Simulation summary

Calculations on omega-Nb (space group No. 191) (+1.5% strain applied along the [1-100] axis) with rMS-RPBEl yield a density of states within about 0.2 eV of the Fermi level of 0.968 states/eV per atom, a mean Fermi velocity of 4.474 10⁵ m/s, an energy relative to the unstrained cell of 1.852 meV/atom and a uniaxial stress, positive in tension of 2.498 GPa. Calculations on Y2PtZn (space group P4/mmm) with DFT-PBEsol yield a density of states within about 0.2 eV of the Fermi level of 0.568 states/eV per atom, a mean Fermi velocity of 5.000 10⁵ m/s, a shear modulus (Hill average) of 39.30 GPa, a Young's modulus (Hill average) of 102.6 GPa, an elastic constant C11 of 139.3 GPa and an elastic constant C12 of 72.81 GPa. With optB86b-vdW, we obtain for ordered ZnTe0.2Se0.8 (space group No. 71) a density of states within about 0.2 eV of the Fermi level of 0.264 states/eV per atom. Calculations on HfPd2Sn (space group No. 225) (same cell size and shape as LiPd2Sn) with MS2 yield a density of states within about 0.2 eV of the Fermi level of 0.358 states/eV per atom and a mean Fermi velocity of 5.404 10⁵ m/s. Calculations on Bi3Sb2Se (space group No. 164) with HSEsol yield a density of states within about 0.2 eV of the Fermi level of 0.545 states/eV per atom. With DFT-HSE06, we obtain for La2InSn (space group No. 123) a density of states within about 0.2 eV of the Fermi level of 0.707 states/eV per atom and a mean Fermi velocity of 3.553 10⁵ m/s. Calculations on YAuIn5 (space group P4/mmm) with r2SCAN+SOC yield a density of states within about 0.2 eV of the Fermi level of 0.388 states/eV per atom. With DFT-r2SCAN, we obtain for half-Heusler MgCuSb a density of states within about 0.2 eV of the Fermi level of 0.099 states/eV per atom. With DFT-PBEsol, we obtain for SnSiC (space group No. 164) (-3% strain applied along the [1-100] axis) a density of states within about 0.2 eV of the Fermi level of 0.144 states/eV per atom, an energy relative to the unstrained cell of 8.538 meV/atom and a uniaxial stress, positive in tension of -5.253 GPa. Calculations on Mg2La2Cu2Si3Ge (space group No. 5) (same cell size and shape as Mg2La2Ag2Si3Ge) with r2SCAN+SOC yield a density of states within about 0.2 eV of the Fermi level of 0.419 states/eV per atom. With DFT-HSE06, we obtain for TaPt8 (space group No. 139) a density of states within about 0.2 eV of the Fermi level of 0.652 states/eV per atom. With WC, we obtain for Sc3Ru2In3 (space group No. 189) a density of states within about 0.2 eV of the Fermi level of 0.711 states/eV per atom. Calculations on Mo3Rh5 (space group No. 38) with DFT-PBEsol (remark: doubtful: the average over energy may be far from the value at the Fermi level itself, and can even change the other way) yield a density of states within about 0.2 eV of the Fermi level of 0.829 states/eV per atom. With HISS, we obtain for AgCu (space group No. 221) (same cell size and shape as PdCu) a density of states within about 0.2 eV of the Fermi level of 0.221 states/eV per atom and a mean Fermi velocity of 16.11 10⁵ m/s. With TM, we obtain for CrMn2Pt (space group No. 123) (remark: doubtful) a density of states within about 0.2 eV of the Fermi level of 0.481 states/eV per atom, a mean Fermi velocity of 3.978 10⁵ m/s, a spin polarisation near the Fermi level of -60.01 % and a largest spin moment on one atom of 3.261 μB. Calculations on SrAuGaN (space group P4/nmm) with HISS+SOC (remark: doubtful) yield a density of states within about 0.2 eV of the Fermi level of 0.183 states/eV per atom.